Ge (germanium), sulfur–bismuth complex (S_Ge–Bi_Ge), at the measured lattice, charge 0, spin 1/2, about Cs symmetry, nucleus: Ge with 4 Ge at 2.45 Å, 4.0 Å from the atom with the most spin, mean of 2 alike by hybrid DFT (HSE06) (remark: this charge is never the stable one; sensitive to the k-mesh; the isotropic part lacks core polarization) → isotropic ⁷³Ge hyperfine coupling a -25.2 MHz, axial ⁷³Ge hyperfine coupling b (A∥ = a + 2b) -1.79 MHz